PET-OMat-S (machine-learned potential) run on Hf2Pt3Se5Te5 [P1], neutral tellurium vacancy (site 2 of 5), 30-atom cell, μ_i = μ_i(pure element) (remark: doubtful: it includes the strain energy of another functional's geometry) finished: E_f = 1.37 eV
r2SCAN+rVV10 run on InMnVF6 [P312], neutral Mn interstitial, 27-atom cell, from the pure elements (remark: doubtful: it includes the strain energy of another functional's geometry) finished: E_f = -0.06 eV
PET-OMat-S (machine-learned potential) run on CaPd2P2 [P2/m], neutral P-on-Pd antisite (site 2 of 2), 30-atom cell, from the pure elements finished: E_f = 2.22 eV
DFT-r2SCAN run on Sc3Ru2IrAl3 [P-62m], neutral Ru vacancy, 27-atom cell, from the pure elements finished: E_f = 1.16 eV
r2SCAN+SOC run on Pd3Sb2 [Ibam], neutral antimony vacancy, Pd-rich limit, 30-atom supercell (remark: doubtful: it includes the strain energy of another functional's geometry) finished: E_f = 1.10 eV
DFT-PBEsol run on Ag3Br6Cs [P1], neutral silver interstitial, 30-atom cell, μ_i = μ_i(pure element) finished: E_f = -0.44 eV
MACE-MPA-0 (machine-learned potential) run on La3GaO [P4/mmm], neutral Ga vacancy, 25-atom cell, from the pure elements (remark: doubtful: it relaxed to a cell whose proportions differ from the given one's by over 8%) finished: E_f = 1.44 eV
DFT-PBEsol run on ordered In0.75Al0.25P [I-42m], neutral indium vacancy (site 2 of 2), 32-atom cell, μ_i = μ_i(pure element) finished: E_f = 4.21 eV